Calculated properties

r2SCAN run on Mg5In intermetallic (P-62m) finished: principal component of the electric field gradient at the indium site = -0.74 ×10²¹ V/m², EFG asymmetry (In) = 0.00, absolute value of eQV_zz/h at the indium nucleus = 13.7 MHz, highest NQR transition frequency for In = 2.29 MHz
r²SCAN+U run on NpMoO4(OH)2 (P-1) finished: average Np Bader charge = 2.79 e, average Mo Bader charge = 2.70 e, average O Bader charge = -1.12 e, average H Bader charge = 0.61 e
r2SCAN run on BaPdZnSn2 intermetallic (I-4m2) finished: Sn 5s orbital occupancy per atom = 1.6, occupied Sn 5s band center relative to the Fermi level = -7.41 eV, Sn 5p orbital occupancy per atom = 3.4, occupied Sn 5p band center relative to the Fermi level = -2.46 eV
HSE06 run on α-Tl2Te2O5 finished: theoretical VBM–CBM gap = 3.40 eV
r2SCAN run on Sr2PtZn3Al4 intermetallic (P-4m2) finished: bulk elastic modulus = 66 GPa
HSE06 run on GaAlTeO6 (P4_2nm) finished: theoretical direct band gap = 3.69 eV, theoretical E_gap with SO coupling = 3.70 eV, theoretical lowest direct bandgap including spin-orbit interaction = 3.70 eV
r2SCAN run on calcium nickel phosphide (CaNi4P2) (P4_2/mnm) finished: real permittivity ε′ at 633 nm = -4.2, optical dielectric constant (imaginary part, 633 nm) = 14
r²SCAN+rVV10 run on C3H3Br2Cu2N3 (P6_3mc) finished: ΔE(VB1–VB2) = 0.00 eV